Formula, Symmetry, System, Functional, Remark, E_form [eV/atom]
rhombohedral Cu3In2Sn3, No. 166, -, MS0, doubtful: it includes the strain energy of another functional's geometry, 0.21
NaLiTa2O6, R3, R3 order with 23% unlike pairs, LDA, doubtful: it includes the strain energy of another functional's geometry, -2.78